{"compound": "the reaction Ru(Me-amd)2(CO)* → Ru(Me-amd)(CO)* + Me-amd* on Ru(10-15)", "system": "Me-amd: N,N'-dimethylacetamidinate", "method": "harmonic transition-state theory on rev-vdW-DF2", "remark": "this method missed its lab check on barriers; the barrier may be too low, as DFT didn't follow the whole path", "log10 of the forward rate coefficient in s⁻¹ at 200 °C": 12.5, "log10 of the forward rate coefficient in s⁻¹ at 300 °C": 12.5, "log10 of the forward rate coefficient in s⁻¹ at 400 °C": 12.6, "log10 of the reverse reaction rate per site in s⁻¹ at unit coverages and 300 °C": 5.6}